Task: estimate the r²SCAN result for the (31-1) surface of SrAl4O7 (C2/c).
Answer: surface formation energy 1.34 J/m²

Task: estimate the r²SCAN result for a LiTa3O8(22-1) slab (C2/c).
Answer: surface formation energy 1.02 J/m²

Task: estimate the r²SCAN result for the (100) surface of Fe7Ni5 (P4/mmm).
Answer: surface formation energy 2.54 J/m²

Task: estimate the r²SCAN result for an ordered CdTe0.2Se0.8(11-21) slab (P3m1).
Answer: surface formation energy 0.34 J/m²